C₂CuN₂S₂ (P2₁/c, no. 14) by r2SCAN+D3(BJ) (remark: without LO-TO splitting) => ω_max(Γ) 2174 1/cm
Sn₂C₃Si₃ (Cmm2, no. 35) by LDA (remark: without LO-TO splitting) => ω_max(Γ) 1238 1/cm
Y3Ru2In (P4/mmm), -2% biaxial strain in the (110) plane by r²SCAN (remark: without LO-TO splitting) => ω_max(Γ) 222 1/cm
In2S (Cmcm), -4.5% biaxial strain in the (001) plane by PBEsol (remark: without LO-TO splitting) => ω_max(Γ) 224 1/cm
Ga₅AlP₄Sb₂ (Pmm2, no. 25), under biaxial strain of -0.75% in the (001) plane by PBEsol (remark: without LO-TO splitting) => ω_max(Γ) 414 1/cm
Li2BaHfO4 (I-42m), on the lattice of Li2BaTiO4 by HSE06 (remark: without LO-TO splitting) => ω_max(Γ) 714 1/cm
RuIr₂Si₂ (P3̄m1, no. 164) by PET-MAD-S 1.6 (machine-learned potential) (remark: without LO-TO splitting) => ω_max(Γ) 375 1/cm
CaFe₂Al₃ (P4/mmm, no. 123) by r²SCAN (remark: without LO-TO splitting) => ω_max(Γ) 364 1/cm
MgCd2ZnSe4 (P-42m) by r²SCAN (remark: without LO-TO splitting) => ω_max(Γ) 284 1/cm
NbTaWMo (Cmm2, no. 35) by PET-OMat-S (machine-learned potential) (remark: without LO-TO splitting) => ω_max(Γ) 219 1/cm
Zr₂Co₂Ag (Immm, no. 71) by r²SCAN (remark: without LO-TO splitting) => ω_max(Γ) 305 1/cm
HfSnO₄ (Cmmm, no. 65), under an applied pressure of 3 GPa by PBEsol (remark: without LO-TO splitting) => ω_max(Γ) 779 1/cm
RhAl₃S₆ (R3̄, no. 148), +1.6% uniaxial strain parallel to [0001] by r²SCAN (remark: without LO-TO splitting) => ω_max(Γ) 395 1/cm
LiBa₄CuC₂O₁₀ (I4̄2m, no. 121), ε = +1.5% along [100], all other strain components zero by HSE06 (remark: without LO-TO splitting) => ω_max(Γ) 1496 1/cm
HfSn₃O₈ (Pm, no. 6) by r²SCAN (remark: without LO-TO splitting) => ω_max(Γ) 761 1/cm
AgCd₂InS₄ (I4̄2m, no. 121), under biaxial strain of -4.5% in the (001) plane by r²SCAN (remark: without LO-TO splitting) => ω_max(Γ) 324 1/cm
BaSrAgBi (F4̄3m, no. 216), under biaxial strain of +4.5% in the (111) plane by PBEsol (remark: without LO-TO splitting) => ω_max(Γ) 104 1/cm
Sn2CAs4 (Aea2) by PET-OMat-S (machine-learned potential) (remark: without LO-TO splitting) => ω_max(Γ) 1052 1/cm
Cu₂CdGeSeTe₃ (Cm, no. 8), under biaxial strain of +0.75% in the (001) plane by MACE-MPA-0 (machine-learned potential) (remark: without LO-TO splitting) => ω_max(Γ) 208 1/cm
Cu₂Hg₂In₂TeS₅ (P1, no. 1) by r²SCAN (remark: without LO-TO splitting) => ω_max(Γ) 313 1/cm
RhRu (Pm-3m) by PBEsol (remark: without LO-TO splitting) => ω_max(Γ) 173 1/cm
SrAu₂SiSSe₃ (P1, no. 1) by PBEsol (remark: without LO-TO splitting) => ω_max(Γ) 478 1/cm
Rb₂CsKAg₄Se₄ (C2/m, no. 12), keeping the Rb₂CsKAg₄Te₄ lattice by HSE06 (remark: without LO-TO splitting) => ω_max(Γ) 127 1/cm
Ti₂ZnN (P6₃/mmc, no. 194), under biaxial strain of +2% in the (0001) plane by PBEsol (remark: without LO-TO splitting) => ω_max(Γ) 603 1/cm